Computed values

DFT-r2SCAN gives MgAg2SiS4 [I-42m, #121] a density of 3.806 g/cm^3, a mean distance to the closest neighbouring atom of 2.281 Å, a unit-cell edge length a of 5.461 Å, a lattice constant c of 11.60 Å and an average nearest-neighbor distance around S (CN = 4) of 2.425 Å.
SG4 gives Ba2Ga3Al4Ge [P-4m2, #115] a cell volume per atom of 22.0 Å^3/atom.
SG4 predicts that a (1 1 0)-oriented Ag2PbBr4 surface [C2/m, #12] (film thickness 12.7 Å) has an E_vac − E_VBM of 6.00 eV.
DFT-HSE06 predicts that Cd incorporated on the Ga sublattice (Cd_Ga) (site 1 of 4) in Ga4Al4NP7 [P1, #1] (site fraction 1/8) (remark: doubtful: it includes the strain energy of another functional's geometry) has a ΔE_sub of 2.06 eV.
HISS predicts that SrGeF6 (strontium hexafluorogermanate) [Fm-3m, #225] has a me* of 0.61 m_0.
r2SCAN+D3(BJ) gives Si incorporated on the Al sublattice (Si_Al) in CaScAu4Al2 [R-3m, #166] (site fraction 1/8) an electronic DOS in a window of about ±0.4 eV centered on the Fermi energy of 0.371 states/eV per atom.
r2SCAN+D3(BJ) gives P incorporated on the S sublattice (P_S) in KN2O2SF5 [P21/m, #11] (site fraction 1/4) a ΔE_sub of -4.68 eV.
r2SCAN+rVV10 gives a neutral vacant Co site (Va_Co) (site 3 of 4) in TiTaCo4Pt2 [Pmm2, #25] (vs. pure elements, 32 atoms/cell) (remark: doubtful) an energy of formation of 2.21 eV.
HSE03 predicts that Zr substituting for Ta in Ta2Au [Fmmm] (8.33% Zr) has an electronic DOS in a window of about ±0.4 eV centered on the Fermi energy of 0.609 states/eV per atom.
r2SCAN+rVV10 predicts that MnNiCl6 [P-31m, #162] has a maximum atom-resolved spin moment of 2.943 Bohr magnetons.
r2SCAN+SOC gives a neutral vacant Sn site (Va_Sn) (site 2 of 3) in Sr2Ir3AgSn4 [P-4m2, #115] (vs. pure elements, 30 atoms/cell) (remark: doubtful: it includes the strain energy of another functional's geometry) an energy of formation of 2.78 eV.
DFT (LDA) gives an isolated sheet of 1T-hafnium disulfide [P-3m1, #164] (2 layers thick) an E_vac − E_VBM of 6.51 eV.
DFT-r2SCAN predicts that Ag4CdHgSi2Se2Te6 [Cm, #8] has an orientationally averaged effective hole mass (harmonic average) of 0.536 m_0 and an energy relative to the composition-weighted average of Ag2CdSiSeTe3 and Ag2HgSiSeTe3 in their P1 forms of 1.058 meV per atom.
DFT-PBEsol predicts that Sb incorporated on the Bi sublattice (Sb_Bi) (site 1 of 2) in La8SnBi4Te3 [R-3m, #166] (site fraction 1/8) has an electronic DOS in a window of about ±0.4 eV centered on the Fermi energy of 0.370 states/eV per atom.
optB88-vdW gives Ta5NbC6 [P-3m1, #164] an electronic DOS in a window of about ±0.4 eV centered on the Fermi energy of 0.307 states/eV per atom.
DFT-HSE06 gives the (110) surface of Mg2Sc2Cu [I4/mmm] (9.2 Å film) an electron work function of 3.52 eV.